Simulation summary

hybrid DFT (HSE06) gives La$_{2}$Au$_{3}$Ga (No. 25) a softest optical mode frequency at q = 0 (negative if unstable) of 54.65 cm⁻¹.

SevenNet-l3i5 (machine-learned potential) gives YRhInAl4 (P4/mmm) a softest optical mode frequency at q = 0 (negative if unstable) of 72.44 cm⁻¹.

DFT (LDA) gives K2NiF4-type Rb2ZnF4 (I4/mmm) a softest optical mode frequency at q = 0 (negative if unstable) of 81.18 cm⁻¹.

DFT (r2SCAN) predicts that Cu$_{2}$Ag$_{5}$ (No. 12) has a softest optical mode frequency at q = 0 (negative if unstable) of 69.23 cm⁻¹.

GFN1-xTB (tight binding) predicts that ZrTi$_{2}$Se$_{6}$ (No. 148) (+1.5% biaxial strain in the (0001) plane) (remark: doubtful: it relaxed to a cell whose proportions differ from the given one's by over 8%) has a softest optical mode frequency at q = 0 (negative if unstable) of 76.37 cm⁻¹.

rVV10 predicts that SrCaI$_{4}$ (No. 10) (-1% biaxial strain in the (100) plane) has a softest optical mode frequency at q = 0 (negative if unstable) of 38.86 cm⁻¹.

rVV10 predicts that WSSe (No. 187) (+2.4% shear strain between [1-100] and [0001]) has a softest optical mode frequency at q = 0 (negative if unstable) of 21.30 cm⁻¹.

DFT (PBEsol) gives HgIn$_{4}$As$_{4}$S (No. 160) (on the lattice of HgIn4P4S) a softest optical mode frequency at q = 0 (negative if unstable) of 16.28 cm⁻¹.

PET-OMat-S (machine-learned potential) gives Ag2CdI4 (I-42m) (-2.4% biaxial strain in the (100) plane) a softest optical mode frequency at q = 0 (negative if unstable) of 27.13 cm⁻¹.

MACE-MPA-0 (machine-learned potential) predicts that Ag$_{2}$AuTlTiS$_{4}$ (No. 111) has a softest optical mode frequency at q = 0 (negative if unstable) of 18.92 cm⁻¹.

DFT (PBEsol) gives NaScGeO$_{4}$ (No. 82) a softest optical mode frequency at q = 0 (negative if unstable) of 144.2 cm⁻¹, an ε$_{∞}$ (isotropic average) of 2.899, a directionally averaged long-wavelength refractive index of 1.703 and a birefringence (n$_{e}$ − n$_{o}$) of 0.085.

PET-OMAD-S+D3(BJ) (machine-learned potential) predicts that LiYC (F-43m) has a softest optical mode frequency at q = 0 (negative if unstable) of 408.3 cm⁻¹.